- Li<sub>2</sub>Cd(CN<sub>2</sub>)<sub>2</sub> (P-3m1), wavelength: 248, thickness: 2000, diameter: 50, bias: 3, gap: HSE06, bands: semilocal: a photodiode's simulation (drift-diffusion, with HSE06's gap and AMSET on r²SCAN's bands) photodiode bandwidth 1.49 GHz, quantum efficiency at 248 nm 100 %, bandwidth-efficiency product 1.49 GHz, saturation current density 106.2 A/cm²
- Bi2ZrO4F2 (Aea2): a photodiode's simulation (drift-diffusion, with HSE06's gap and AMSET on r²SCAN's bands) photodiode bandwidth 1.13 GHz, bandwidth-efficiency product 1.13 GHz, saturation current density 216.6 A/cm², quantum efficiency at 248 nm 100 %
- BaThO3 (Pnma), wavelength: 193, thickness: 2000, diameter: 80, bias: 5, gap: HSE06, bands: semilocal: a photodiode's simulation (drift-diffusion, with HSE06's gap and AMSET on r²SCAN's bands) photodiode bandwidth 3.17 GHz, quantum efficiency at 193 nm 100 %, bandwidth-efficiency product 3.17 GHz, saturation current density 557.8 A/cm²
- Si<sub>11</sub>As<sub>4</sub> (C2/m): a photodiode's simulation (drift-diffusion, with HSE06's gap and carriers and r²SCAN's spectrum) photodiode bandwidth 59.62 GHz, bandwidth-efficiency product 10.00 GHz, saturation current density 20094.6 A/cm², quantum efficiency at 850 nm 17 %
- rhombohedral aluminum carbide, wavelength: 250, thickness: 2000, diameter: 50, bias: 3, gap: HSE06, bands: semilocal: a photodiode's simulation (drift-diffusion, with HSE06's gap and AMSET on r²SCAN's bands) photodiode bandwidth 11.48 GHz, quantum efficiency at 250 nm 100 %, bandwidth-efficiency product 11.48 GHz, saturation current density 772.1 A/cm²
- MgSnN<sub>2</sub> (magnesium tin nitride) (P-4m2), wavelength: 470, thickness: 500, diameter: 20, bias: 1.2, gap: HSE06, bands: semilocal, hole mobility: 51: a photodiode's simulation (drift-diffusion from r²SCAN and HSE06, with an input set by hand) (remark: with an input set by hand) photodiode bandwidth 40.69 GHz, quantum efficiency at 470 nm 98 %, bandwidth-efficiency product 39.76 GHz, saturation current density 8861.3 A/cm²
- CaAs<sub>2</sub>O<sub>6</sub> (P-31m), wavelength: 193, thickness: 2000, diameter: 80, bias: 5, gap: HSE06, bands: semilocal: a photodiode's simulation (drift-diffusion, with HSE06's gap and AMSET on r²SCAN's bands) photodiode bandwidth 5.29 GHz, quantum efficiency at 193 nm 100 %, bandwidth-efficiency product 5.29 GHz, saturation current density 491.3 A/cm²
- ZnSn<sub>2</sub>O<sub>5</sub> (Cmcm), wavelength: 355, thickness: 2000, diameter: 80, bias: 5, gap: HSE06, bands: semilocal, electron mobility: 20, permittivity: 40, shift: -0.38: a photodiode's simulation (drift-diffusion from r²SCAN and HSE06, with an input set by hand) (remark: with an input set by hand) photodiode bandwidth 1.10 GHz, quantum efficiency at 355 nm 87 %, bandwidth-efficiency product 0.96 GHz, saturation current density 520.4 A/cm²